Calculated properties

Task: estimate the LDA result for the hexagonal GdCl3 (0001) surface (8.1 Å thick layer).
Answer: largest on-site spin moment 7.088 Bohr magnetons

Q: What does optB86b-vdW give for a sheet of CoCl2?
A: The largest on-site spin moment is 2.501 Bohr magnetons.

Q: What does PBE+D3(BJ) give for WHfMoReSe8 (space group Pmm2, No. 25) (remark: doubtful)?
A: The largest on-site spin moment is 0.157 Bohr magnetons.

Task: estimate the r2SCAN+rVV10 result for As substituting for C (next to 1 Hf and 3 Si) in HfSiC2 (space group R3m) (1 in 14).
Answer: largest on-site spin moment 0.072 Bohr magnetons